Computed values

At the RPBE//rev-vdW-DF2 level, the dissociation of star-shaped C4* into CCC* and C* on Si-terminated NiSi$_{2}$(111) (star-C4: three bare carbon atoms around a fourth) (remark: the surface itself rearranges; the barrier may be far too high, as the path may not begin at the reactant's lowest pose) shows an activation barrier from the adsorbed reactant of 0.63 eV. According to optB88-vdW//rev-vdW-DF2, CH$_{2}$CH* dissociation into CH$_{2}$C* + H* on ScSi(010) (Sc/Si termination, c < a < b setting) (remark: the same calculation in rev-vdW-DF2 missed its lab check) has an activation barrier from the adsorbed reactant of 0.93 eV. At the rev-vdW-DF2 level, CH$_{3}$CH$_{2}$NHCH$_{3}$* dissociation to CH$_{3}$CHNHCH$_{3}$* + H* at the (111) surface of rhodium (remark: this method missed its lab check) shows an activation barrier from the adsorbed reactant of 0.63 eV and an energy of the transition state relative to the gas-phase reactant of -0.80 eV. According to r2SCAN+rVV10//rev-vdW-DF2, the reaction Al(C2H5)(acac)* → Al(acac)* + C2H5* on Al/Rh-terminated RhAl(110) (acac: acetylacetonate) (remark: the same calculation in rev-vdW-DF2 missed its lab check) has an activation barrier from the adsorbed reactant of 0.91 eV.